crystal	space group	case	theory	remark	result
Mn2CoFe	#216	(111) plane strained biaxially by -2%	MEAM (force field)	-	atomic volume 11.4 Å³/atom
Co2CrSi	Fm-3m	-	DFT (PBE)	-	atomic volume 11.2 Å³/atom
BeHg2Zn2Te5	R3m	-	PBEsol+D3(BJ)	-	heat of formation -0.16 eV atom⁻¹
B2 NiAl	Pm-3m	at 4.5 GPa	MACE-MPA-0 (machine-learned potential)	without LO-TO splitting	highest Γ-point phonon frequency 293 1/cm